DFT results

Task: estimate the HSE12 result for NbSeS [R3m] (1 + 1 superlattice).
Answer: N(E) within ~0.4 eV of E<sub>F</sub> 0.582 states/eV per atom

Q: What does DFT (LDA) give for TiSiO<sub>4</sub> (titanium orthosilicate) [I4<sub>1</sub>md, #109]?
A: The electron effective mass m* is 1.79 m₀.

Task: estimate the DFT (r2SCAN) result for scandium thallium copper oxide (ScTlCu<sub>2</sub>O<sub>4</sub>) [P-6m2, #187] (2 + 2 superlattice).
Answer: cell volume per atom 14 Å3/atom

Q: What does DFT (r2SCAN) give for MgAsP [I2<sub>1</sub>2<sub>1</sub>2<sub>1</sub>, #24] (1 + 1 superlattice)?
A: The electron effective mass m* is 0.20 m₀.

Task: estimate the MS0 result for Ta4MnP [P4/mcc].
Answer: N(E) within ~0.4 eV of E<sub>F</sub> 0.920 states/eV per atom

Q: What does CHGNet 0.3.0 (machine-learned potential) give for ordered Cd<sub>0.5</sub>Hg<sub>0.5</sub>Se [P-4m2, #115] (1 + 1 superlattice)?
A: The cell volume per atom is 30 Å3/atom.

Task: estimate the HSE06+BSE result for a freestanding sheet of SiS<sub>2</sub> (silicon disulfide) (two layers, parallel, S over a deeper S).
Answer: electron–hole binding energy of the lowest direct excitonic state 0.619 eV and lowest bright exciton energy 2.524 eV

Q: What does TPSS give for hafnium titanium oxide (HfTiO) [P2/c, #13] (2 + 2 superlattice) (remark: doubtful: it includes the strain energy of another functional's geometry)?
A: The ΔH<sub>f</sub> is -1.8 eV per atom.